Simulation summary

When a single Ag adatom supported on a MoS2 monolayer sheet is calculated with r2SCAN+rVV10, the distance to the nearest S atom (at its lowest site) is 2.71 Å, the height above the clean surface's outermost atom (at its lowest site) is 2.02 Å, the Bader charge (at its lowest site) is 0.29 e and the magnitude of its Hirshfeld spin moment (at its lowest site) is 0.41 μB.